First-principles data

compound & functional & remark & result \\
\hline
PtY–a-Al$_2$O$_3$ interface & r²SCAN with HSE06 band edges & a learned potential made the glass; doubtful & φ$_{Bp}$ 4.93 eV \\
monolayer BiOCl on Ag(110) & r²SCAN+rVV10 with HSE06 band edges & this method failed a lab check: a barrier's change between two contacts, against spectra & φ$_{Bp}$ 3.95 eV \\
NbN(100) (Fm$\bar{3}$m) contact to Bi$_2$OS$_2$(001) (P4/nmm) & r²SCAN+rVV10 with HSE06 band edges & this method failed a lab check: a barrier's change between two metals on one substrate & φ$_{Bp}$ 1.32 eV \\
Nb3Bi on amorphous ZrO2 & r²SCAN with HSE06 band edges & a learned potential made the glass; doubtful & φ$_{Bp}$ 3.77 eV \\
Hf3Zn on amorphous SiO2 & r²SCAN with HSE06 band edges & a learned potential made the glass; doubtful & φ$_{Bp}$ 5.45 eV \\
a-Ta$_{0.8}$Si$_{0.2}$O$_{2.06}$N$_{0.23}$/4H-SiC & r²SCAN with hybrid band edges & a learned potential made the glass & valence-band edge of 4H-SiC above that of Ta$_{0.8}$Si$_{0.2}$O$_{2.06}$N$_{0.23}$ 1.86 eV \\
Pt–a-SiO$_2$ interface & r²SCAN with HSE06 band edges & a learned potential made the glass; doubtful & φ$_{Bp}$ 4.12 eV \\
amorphous AlTaO4 on 4H-SiC & r²SCAN with hybrid band edges & a learned potential made the glass & valence-band edge of 4H-SiC above that of AlTaO$_4$ 2.71 eV \\
a-Nb$_{0.8}$Ca$_{0.2}$O$_{2.2}$/GaN & r²SCAN with hybrid band edges & a learned potential made the glass & valence-band edge of GaN above that of Nb$_{0.8}$Ca$_{0.2}$O$_{2.2}$ 1.30 eV \\
Y$_3$Mo–a-ZrO$_2$ interface & r²SCAN with HSE06 band edges & a learned potential made the glass; doubtful & φ$_{Bp}$ 4.35 eV \\
a-Nb$_{0.6}$Si$_{0.4}$O$_{2.3}$/GaN & r²SCAN with hybrid band edges & a learned potential made the glass & valence-band edge of GaN above that of Nb$_{0.6}$Si$_{0.4}$O$_{2.3}$ 1.91 eV \\